DFT results

formula; symmetry; system; theory; remark; result
stibnite Sb2S3; Pnma; interstitial O; r²SCAN+rVV10 with HSE06 band edges; a lower state may be missing; "transition level above valence band (+4/0) 0.53 eV; transition level below conduction band (+4/0) 1.30 eV; transition level above valence band (0/-2) 0.68 eV; transition level below conduction band (0/-2) 1.15 eV"
GaP (gallium phosphide); -; complex formed by nitrogen on the phosphorus site and a vacancy on the phosphorus sublattice, charge +1, C1 symmetry, atom: the defect's N, with 4 Ga as neighbours; DFT-r2SCAN; -; "on-site force constant (stiffest axis, with all other atoms held) 14.3 eV/Å²; on-site force constant (middle axis, with all other atoms held) 10.4 eV/Å²; on-site force constant (softest axis, with all other atoms held) 9.01 eV/Å²"
CdTe (cadmium telluride); -; fluorine on the tellurium site, overall spin moment 1 μB when the defect charge is 0, 0 μB when it is -1; HISS; "one charge is never the lowest (negative U); it has rearranged away from the named sites"; "mass-weighted displacement ΔQ between the charge states (0/-1) 10.50 amu^½ Å; largest displacement of an atom between the charge states (0/-1) 0.62 Å"
W (tungsten); Im-3m, No. 229; H atom adsorption on the (110) surface, step-bound H with H–W bonds to 2 terrace and 1 step-base atoms, H–H spacing 8.2 Å along the step, steps running along [1-11] between 11.6 Å terraces on non-reconstructed vicinal (5 4 -1); DFT-PBEsol; "not checked against measurements; on a coarse k-mesh; may be a saddle"; energy above its best site at the step 0.25 eV
amorphous Ga-Zn oxide (Ga:Zn = 2:1); -; "O atom (bonded to 2 Ga and 1 Zn; 2.92 Å from the defect) at an O vacancy holding one H (charge -1; as H on metal; the missing O was bonded to 2 Ga and 1 Zn; nearest metals Ga at 1.4 Å, Zn at 1.8 Å, Ga at 2.2 Å, Ga at 3.1 Å and Ga at 3.2 Å)"; LAK on r²SCAN geometries; "such values missed their lab check; a learned potential made the glass; metals trap two of the electrons"; quadrupole coupling C_Q of ¹⁷O 5.07 MHz
otherwise clean InN(10-10); -; "reaction NH3(g) + C2H5* → NH2* + C2H6(g) (exchange with a surface group; the molecule's H atom bonds to the surface group's C atom, and the rest of the molecule stays on the surface) at a surface In atom, a neighbouring N bears H, 1.61 nm² cell"; rev-vdW-DF2//r²SCAN+rVV10; "not checked against measurements; the barrier may be largely the molecule's release from another site"; "activation barrier (from the adsorbed state) 1.50 eV; transition-state energy (relative to the separated reactants) 0.16 eV; reverse barrier (from the adsorbed products) 0.39 eV"
surface reaction SiH2Cl2* → SiHCl2* + H* on nickel-terminated δ-Ni2Si(100) (axes b < a < c) precovered with 13.4 silicon atoms/nm²; -; lateral cell area: 1.05 nm²; r²SCAN+rVV10//rev-vdW-DF2; "the same calculation in rev-vdW-DF2 missed its lab check on clean surfaces' barriers; the surface itself rearranges; it binds differently on the clean surface"; energy of the transition state less that on the clean surface, both relative to the gas 2.06 eV
amorphous Ga-Zn oxide (Ga:Zn = 1:1); -; "O atom (bonded to 2 Ga and 1 Zn; 2.84 Å from the defect) at an O vacancy (charge +2; the missing O was bonded to 1 Ga and 2 Zn; nearest metals Ga at 2.3 Å, Zn at 2.4 Å, Zn at 2.9 Å, Ga at 2.9 Å and Ga at 3.1 Å)"; DFT-r2SCAN; "such values missed their lab check; a learned potential made the glass"; "quadrupole coupling C_Q of ¹⁷O 4.70 MHz; field-gradient asymmetry η 0.26"
the reaction CH3CH2I* → C2H5* + I* on Ru(0001) precovered with 1.9 (Cp) per nm²; -; 1.59 nm² cell; harmonic transition-state theory on r²SCAN+rVV10//rev-vdW-DF2; "the same calculation in rev-vdW-DF2 missed its lab check on clean surfaces' barriers; further bonds break past the saddle"; "log10 of the forward rate constant in s⁻¹ (200 °C) 12.2; log10 of the forward rate constant in s⁻¹ (300 °C) 12.4; log10 of the forward rate constant in s⁻¹ (400 °C) 12.4; log10 of the backward rate constant in s⁻¹ (300 °C, per site at unit coverages) -1.6"
hydroxylated monoclinic HfO2(-111) slab carrying 2.3 bridging and 2.3 terminal OH groups per square nanometer; -; "band of the skeletal bend at CH bonded to two C and Ru (mixed with the antisymmetric Ru-C stretch of CH bonded to two C and Ru; one mode per cell) at the reacting site after the step O-H* + Ru(EtCp)(dmpd) → O-Ru(EtCp)* + Hdmpd (dmpd = 2,4-dimethylpentadienyl), A_cell = 1.3 nm²"; rev-vdW-DF2; "such values missed their lab check in r2SCAN+rVV10; the product may have lower forms"; harmonic wavenumber 566 cm-1
TiSi2 (titanium disilicide); Cmcm, No. 63; nickel interstitial; optB86b-vdW on r²SCAN geometries; not checked against measurements; solution energy (against bulk Ni) 0.03 eV
a-In–Ga–Zn–O with cation ratio In:Ga:Zn = 3:2:1; -; "O atom (bonded to 1 In, 1 Ga and 1 Zn; 2.95 Å from the defect) at an O vacancy holding one H (charge +1; as H on metal; the missing O was bonded to 2 In and 2 Ga; nearest metals Ga at 1.8 Å, Ga at 2.1 Å, In at 2.5 Å, In at 2.6 Å and In at 3.6 Å)"; HSE06 on r²SCAN geometries; "such values missed their lab check; a learned potential made the glass"; quadrupole coupling C_Q of ¹⁷O 4.79 MHz
a single Al adatom on Cu(110) under 1.5% of biaxial compression; -; -; r²SCAN+rVV10; -; energy change on exchange with a surface atom -0.078 eV
2H-molybdenum ditelluride; -; silver on the molybdenum site; r²SCAN+rVV10; -; "distance from the Ag atom to its nearest neighbour, Te (charge -2) 2.65 Å; displacement of the Ag atom from the lattice site (charge -2) 0.71 Å"
Si(110) surface with each topmost Si atom bonded to one H atom; -; "etch step (*Si)(*SiH)Si(OH)2 + HF(g) → (*SiH)SiF(OH)2 + *SiH (HF breaking the Si-Si back bond; once the site has reacted with 1 H2O), 1.25 nm² slab model"; r²SCAN+rVV10; its k-points omit Γ, so the gap may be too wide; "computed gap of the thin slab with its surface states (before the step) 2.04 eV; computed gap of the thin slab with its surface states (at the transition state) 1.90 eV; computed gap of the thin slab with its surface states (with the products adsorbed) 2.11 eV"
OsAl; Pm-3m, No. 221; silicon on the aluminum site; DFT-r2SCAN; not checked against measurements; solution energy (against bulk Si and bulk Al) -0.24 eV